DFT results

Calculations on thorium nitride fluoride in R-3m with r²SCAN+rVV10 yield a bulk elastic modulus of 154 GPa.